Calculated properties

Formula; System; Theory; Remark; Result
CrB-type yttrium monosilicide; averaged over orientations, single crystal with fully diffuse surfaces; r2SCAN with spin–orbit coupling + a Boltzmann size-effect model; "not checked against measurements; its bulk resistivity comes from a calculation that missed its lab check"; "square-wire resistivity at 295 K and 5 nm linewidth 118 micro-ohm cm; square-wire resistivity at 295 K and 10 nm linewidth 78.4 micro-ohm cm; square-wire resistivity at 295 K and 20 nm linewidth 59.0 micro-ohm cm; square-wire resistivity at 295 K and 50 nm linewidth 47.9 micro-ohm cm"
solid Hf(C5Me5)(BH4)2Cl; molecular crystal, space group P21/c, 4 formula units per primitive cell, hypothetical packing copied from the Zr analogue; r2SCAN+rVV10//rev-vdW-DF2; the same calculation in rev-vdW-DF2 missed its lab check on differences between like compounds; "static energy of sublimation ΔE_sub, phonons and molecular vibrations excluded 107.7 kJ mol⁻¹; enthalpy of sublimation at 298 K, estimated as the static sublimation energy minus 2RT 102.7 kJ mol⁻¹"
the reaction CH3CH2OH* → CH3CH2O* + H* on Ru(0001); -; harmonic transition-state theory on rev-vdW-DF2; this method missed its lab check on barriers; "log10 of the forward rate constant in s⁻¹ at 200 °C 7.4; log10 of the forward rate constant in s⁻¹ at 300 °C 8.4; log10 of the forward rate constant in s⁻¹ at 400 °C 9.0; log10 of the reverse rate constant in s⁻¹ at 300 °C, per site at unit coverages 1.5; log10 of the reactive sticking coefficient at 300 °C -1.0"
α-PbO2-type TiO2 with 2 Y for Ti and 1 O vacancy in 16 formula units; lowest arrangement found, stress-free; r2SCAN+rVV10; "this method missed its lab check; the rutile cell is partly reconstructed; the rutile cell can't hold a distortion that may lower it; the α-PbO2-type cell is partly reconstructed; these methods wrongly put other TiO2 phases below rutile; the α-PbO2-type cell's phonons weren't tested"; relative phase energy E − E(rutile) -57.8 meV per formula unit